Calculated properties

1. MgSb2O6(101) on top of InTaO4(010): r2SCAN+rVV10 with HSE06 band edges valence offset (film less substrate) -1.07 eV, conduction offset (film less substrate) -3.16 eV
2. InGaN2(010) [wurtzite (10-10)] on top of AlInN2(010) [wurtzite (10-10)]: r2SCAN+rVV10 with HSE06 band edges valence offset (film less substrate) 0.358 eV, conduction offset (film less substrate) -0.562 eV
3. Fm-3m LiH(100) on I4mm Pb2ZrTiO6(110) [perovskite (100)]: r2SCAN+rVV10 with HSE06 band edges valence offset (film less substrate) 0.895 eV
4. P-3m1 SnSe2(0001) on I4/mmm RbAgO(100): r2SCAN+rVV10 with HSE06 band edges valence offset (film less substrate) -0.250 eV, conduction offset (film less substrate) -1.86 eV